Formula, Space group, System, Method, Remark, Result
a-La2O3, -, "reaction La-O + H2O → La-OH + H-O of one molecule with one La-O bond, for a single typical 2.34 Å bond, target La 7-fold coordinated by O, leaving O 4-fold by La at 96°, 102° and 102° to the bond", r2SCAN+rVV10, "a learned potential made the glass; other bonds change too; rough, as the saddle's unstable mode wasn't resolved; the attacked bond doesn't fully break", "zero-point correction to E_TS, with the free gas and the empty glass as reference 0.06 eV"
amorphous oxide with a metal composition of In:Ga:Zn = 2:1:2, -, "Zn atom (bonded to 4 O; 3.17 Å from the defect) at interstitial H (charge -1; as a hydroxyl; nearest metals Zn at 2.6 Å, Zn at 2.7 Å, In at 2.7 Å, Ga at 3.0 Å and Zn at 3.2 Å)", r2SCAN, "not checked against measurements; a learned potential made the glass; it may ionize in a larger cell; metals trap two of the electrons, and in HSE06 such forms are almost never as stable as charge +1; includes a lasting rearrangement of the glass; without the cell's charged background, about 0.2 eV higher per unit of positive charge; with the core hole its sign may differ", initial-state Zn 1s core-level shift (CLS) from the mean Zn binding energy in the defect-free film -0.10 eV; initial-state ΔBE(Zn 1s) vs. the same atom without the defect 0.12 eV
single interstitial W atom in a-Zr2Al2O7, -, "charge state q = +5, lowest-energy site per supercell, averaged over supercells", r2SCAN, a learned potential made the glass, QTAIM charge of W 2.83 e; net spin moment 1 μ_B
diffusion of the interstitial O along the coincidence interface of tetragonal WSi2(110) with N-terminated TiN(111), -, "4:9 lattice match, 0.2° rotation, strains of 1.2% and 0.4% in TiN", PBEsol, the same calculation in r2SCAN missed its lab check; an idealized interface; some host atoms leave their sites in the lowest form, "E_m along [-111] 1.28 eV; activation energy for in-plane migration normal to [-111] 1.28 eV; minimum migration barrier over directions, relative to the bulk value 0.32 eV; migration barrier in the easiest direction minus the bulk's, plus the segregation energy -3.51 eV"
HfSiO4, "I4_1/amd, No. 141", "V_Hf-F_O associate, charge -1, C1 symmetry, local vibrational mode: the highest of 3 found about its light atoms, mainly a stretch of Si-F, in a phonon gap", r2SCAN, "its lab check passed, but had no case like this", harmonic vibrational wavenumber 833 cm^-1; harmonic frequency with one ²⁸Si atom 1.61 Å from the defect's F replaced by ³⁰Si 823 cm^-1
"Ru thermal ALD on the Ru(0001) surface with sequential Ru(Me-amd)2(CO)2, HI and H2 pulses", -, "doses: 10 Pa for 2 s then 100 Pa for 10 s then 100 Pa for 10 s, with 5 s purges, Me-amd: N,N'-dimethylacetamidinate", a mean-field microkinetic model on RPBE//rev-vdW-DF2 (worse than guessing on published processes), "this model missed its lab check; the precursor already loosens a ligand as it lands; the model has no sink for the precursor's carbon, so any that stays limits growth; no growth of Ru; that may be false, as this functional puts deposition too far uphill", net Ru GPC at 100 °C 0.00 atoms/nm²; net Ru GPC at 300 °C 0.00 atoms/nm²; net Ru GPC at 400 °C 0.00 atoms/nm²
cubic Y2O3, "Ia-3, No. 206", "V_O-Si_Y associate, q = +1, 6-fold coordinated Y site, host Y–O bond lengths 2.25–2.33 Å", r2SCAN, such values missed their lab check, "initial-state O 1s core-level binding energy shift relative to the pristine crystal for an atom 2.3 Å from the defect center 0.89 eV; initial-state O 1s core-level binding energy shift relative to the pristine crystal for an atom 2.5 Å from the defect center 0.88 eV; initial-state O 1s core-level binding energy shift relative to the pristine crystal for an atom 2.6 Å from the defect center 0.78 eV; initial-state O 1s core-level binding-energy shift relative to the perfect crystal, averaged over 2 atoms 2.8 Å from the defect center -0.24 eV; oxygen 1s initial-state core-level shift (CLS) in binding energy with respect to the pristine crystal, for the one atom with the lower value among 2 inequivalent types 3.4 Å from the center of the defect 0.34 eV; initial-state O 1s core-level binding energy shift relative to the pristine crystal for an atom 3.4 Å from the defect center (higher value of 2 inequivalent site types at that distance) 0.44 eV"
the reaction 2 [RuF5]2(g) + 16 SiH3Cl(g) → Ru4Si3(s) + 5 SiF4(g) + 8 SiCl2(g) + 24 H2(g), -, -, RPBE//rev-vdW-DF2, "this method missed its lab check, putting depositions too far uphill", electronic reaction energy ΔE_r -30.67 eV
4H-SiC, P63mc, "B on Si's site next to vanadium (V, which isn't a vacancy) on Si's site, 4H polytype, charge -1, spin 1/2, on the hexagonal site of Si and the quasi-cubic site of Si, about C1 symmetry", HSE06, -, spin population summed over all B atoms 0.01 electrons; spin population summed over all C atoms -0.09 electrons; spin population summed over all Si atoms 0.05 electrons; spin population summed over all V atoms 1.02 electrons
regular carbon-carbon bond close to the polar-face 4H-SiC/SiO2 interface in model 4, -, "1.1 Å into the 4H-SiC from interface 1, the Si face, (0001), of 4H-SiC against SiO2, total charge 0, reaction: C-C + H2S → C-SH + H-C", RPBE, "one path at one site in one model; an end point may not be fully relaxed; more than one step, with one saddle converged; not checked against measurements", activation energy of the forward reaction 2.93 eV
GaN, -, "N_i-Sc_Ga associate, charge-state-specific ground-state geometry", HSE06, not checked against measurements, "ε(0/-1) − E_VBM at ΔV/V = -1.5% (hydrostatic) 2.399 eV; ε(0/-1) − E_VBM at ΔV/V = +1.5% (hydrostatic) 2.373 eV; Fermi level above E_V at which the stable charge state changes between 0 and -1, with +2% biaxial strain in the (001) plane 2.224 eV; ε(0/-1) − E_VBM for the lowest-energy orientation under [100] uniaxial stress at -1% strain 2.363 eV; ε(0/-1) − E_VBM for the lowest-energy orientation under [100] uniaxial stress at +1% strain 2.313 eV"
amorphous oxide with a metal composition of In:Ga:Zn = 1:4:1, -, "O atom (bonded to 2 In and 1 Ga at 1.83 to 2.15 Å), quenched sample no. 8, free of defects", r2SCAN with semicore states, such values missed their lab check; a learned potential made the glass, ¹⁷O QCC (C_Q) 4.84 MHz
orthorhombic (Pca2_1) Hf0.5Zr0.5O2(001) ferroelectric capacitor with W(110) electrodes at zero bias, -, "8 cation planes thick, ordered alloy, bcc W strained to fit the film, abrupt single-domain model, polarization counted from cubic fluorite, polarized from bottom to top, with one added H atom in the bottom electrode, one per 79 Å², neutral cell", PBEsol on r2SCAN+rVV10 geometries, not checked against measurements, E_f of the added H vs. H2 at 0 K (uncorrected) 0.43 eV
amorphous In2O3, -, "O atom (neighbours In at 2.12 Å (which has 6 O), In at 2.13 Å (5 O), In at 2.17 Å (6 O), In at 2.17 Å (6 O)), quenched structure 6, no defects, broadening of 1 eV, energy axis shifted so the ZnO peak matches experiment", LAK with a full core hole on r2SCAN geometries, not checked against measurements; a learned potential made the glass, oxygen K-edge photoabsorption cross section at peak 1 of 3 1.15 Mb; peak absorption cross section at the oxygen K edge (2nd peak out of 3) 0.66 Mb; oxygen K-edge X-ray absorption cross section at peak 3 of 3 0.71 Mb
Al(dmap)(CH3)2 adsorbed on Al/Cu-terminated θ-CuAl2(101), -, dmap: 1-dimethylamino-2-propoxide, detailed balance with unit sticking on optB88-vdW//rev-vdW-DF2, the same calculation in rev-vdW-DF2 missed its lab check on binding energies, log₁₀ of the desorption rate coefficient in s⁻¹ at 200 °C 1.8; log₁₀ of the desorption rate coefficient in s⁻¹ at 300 °C 4.6; log₁₀ of the desorption rate coefficient in s⁻¹ at 400 °C 6.5
wurtzite-structure GaN containing 12.5 at.% lithium and 25 at.% silicon relative to total cations, -, "stress-free, Ga30Si12Li6N48 SQS supercell, one configuration", HSE06 on r2SCAN+rVV10 geometries, this method missed its lab check, calculated band gap E_g (counting any defect levels) 2.70 eV
orthorhombic (Pca2_1) HfO2(001) ferroelectric capacitor with Cu(111) electrodes at zero bias, -, "8 cation monolayers, single-domain state, abrupt contacts to face-centred cubic Cu strained onto the film, P defined relative to centrosymmetric cubic fluorite", RPBE on r2SCAN+rVV10 geometries, not checked against measurements; the electrode is strained by up to 5.3%, out-of-plane E-field in the film (negative if depolarizing) 3.3 MV/cm
"m-HfO2(-111), bare before treatment, with S on O sites at 6.9 nm⁻²", -, "recoil ejection of HfS from the surface, outward normal recoil on the HfS moiety as a whole, bridging ligands shared with neighbours included, surface coordination 4 Hf-S/1 S-Hf, Hf 1.21 Å down from the highest atom, 1.31 nm² surface cell, 0 K", RPBE on r2SCAN geometries, not checked against measurements, frozen-fragment dissociation energy for loss of neutral HfS 11.13 eV
rutile GeO2, P42/mnm, "Mn on Ge's site, charge -1, spin 2, about D2h symmetry, nucleus: Ge with 6 O at 1.85 to 1.93 Å, 2.86 Å from the atom with the most spin, mean of 2 alike", r2SCAN on HSE06 geometries, the isotropic part lacks core polarization, a_iso(⁷³Ge) -4.43 MHz; b(⁷³Ge) (hyperfine tensor with A∥ = a + 2b) -0.17 MHz
gaseous Ti(CH2Ph)Cl3, -, name: (benzyl)trichlorotitanium, ωB97X-D3(BJ), -, central atom–ligand distance d(Ti–C) 2.028 Å; central atom–ligand distance d(Ti–Cl) 2.182 Å; min ∠C-Ti-Cl 102 deg; widest C–Ti–Cl angle 108 deg; smallest Cl–Ti–Cl bond angle 110 deg; widest angle at titanium between two Ti–Cl bonds 117 deg
ordered Ga0.5Al0.5Sb, "P-4m2, No. 115", "point defect C_Sb, ordered compound, μ_i set to the pure elements", HSE06, not checked against measurements, formation energy ΔE_f with the Fermi level at the center of the bandgap 2.23 eV; stable charge state q at midgap E_F -1 e; formation energy E_f of the defect with charge -1 for a Fermi level at the top of the valence band 2.78 eV
IrAl, Pm-3m, Nb on Al's site, optB86b-vdW on r2SCAN geometries, not checked against measurements; may not be converged with the cell's size, dissolution energy of Nb with elemental bulk Nb and Al as reference states 2.11 eV
AlSb, -, point defect C_Al, HSE06, "unreliable, as a larger cell changes the relaxation energy greatly; this method missed its lab check on levels", Franck–Condon shift for electron capture at charge +1 0.11 eV
reaction Ti(CH3CH(CH3)O)2* → Ti(CH3CH(CH3)O)(CH3C(CH3)O)* + H* on Si/Ti-terminated Ti5Si3(0001), -, -, rev-vdW-DF2, this method missed its lab check; the program warned about an electronic state, barrier height from the adsorbed reactant to the transition state 0.33 eV
bare TiO2 anatase (101) surface, -, "S atom (bonded to H and C, and to Ti of the surface) of intact adsorbed EtSH, areal coverage of 0.86 per square nanometer", r2SCAN ΔSCF on r2SCAN+rVV10 geometries, not checked against measurements, S 2p3/2 CLS (ref. S bonded to H and C in EtSH gas) -0.20 eV; initial-state part of the S 2p3/2 shift (relative to S bonded to H and C in gaseous EtSH) 1.43 eV; final-state (screening) part of the S 2p3/2 shift (relative to S bonded to H and C in gaseous EtSH) -1.63 eV
surface step Al(CH3)2Cl2* + RuCl3* → Ru(CH3)Cl3* + Al(CH3)Cl2* on the Al/Ru-terminated (110) face of RuAl, -, -, r2SCAN+rVV10//rev-vdW-DF2, this method puts whole depositions too far uphill; a bond is so stretched that an adsorbate may be little more than its pieces; the slab's lower magnetic state isn't used, "surface reaction energy ΔE, each adsorbate in its own cell -1.04 eV"
Si, -, "O_i-Zn_Si associate, net spin moment: 0 μB for charge 0, 1 μB for charge -1, metastable defect configuration for charge 0", HISS, this method missed its lab check, (0/-1) thermodynamic transition level above the valence band edge 0.85 eV; (0/-1) thermodynamic transition level below the conduction band edge 0.57 eV
LiIr3, "Imm2, No. 44", "J ⟂ [10-1] within the (111) surface plane, single crystal, Fuchs-Sondheimer-type diffuse surfaces with p = 0", r2SCAN + a Boltzmann size-effect model, not checked against measurements; its bulk resistivity comes from a calculation that missed its lab check, electrical resistivity as a 5 nm thin film at 295 K 33.4 μΩ·cm; electrical resistivity as a 10 nm thin film at 295 K 27.7 μΩ·cm; electrical resistivity as a 20 nm thin film at 295 K 24.7 μΩ·cm
ordered In0.25Al0.75P, "P-43m, No. 215", "point defect Se_P, ordered compound, μ_i set to the pure elements", r2SCAN with HSE06 band edges, not checked against measurements, formation energy ΔE_f with the Fermi level at the center of the bandgap -0.35 eV; stable charge state q at midgap E_F 1 e
wurtzite AlN with Sr on 25% of the cation sites and Hf on 25% of the cation sites, -, "stress-free, one quasi-random Al24Sr12Hf12N48 cell", r2SCAN+rVV10, -, average bond length of Hf 2.059 Å
monoclinic ZrO2, P21/c, "Ti on Zr's site next to interstitial O, charge +1, C1 symmetry", PBEsol at r2SCAN's lattice, -, O–O bond length at the defect 1.377 Å
P63mc 4H-SiC with 1.56% substitution of C by Bi (7.6×10²⁰ cm⁻³), -, "r2SCAN cell dimensions of the dopant-free crystal, periodic neutral dopants, h site 4-fold coordinated by Si, local point group 3m, spin-orbit effects excluded", HSE06 on r2SCAN geometries, "this method missed its lab check; another form is close in energy, and other methods may prefer it", calculated change in E_g on adding as many electrons to the undoped host in jellium -0.026 eV; conductivity effective mass of the undoped host with an equal electron concentration in jellium 0.408 m0; unscreened free-carrier plasma energy of the undoped crystal with as many electrons and a uniform neutralising background 1.60 eV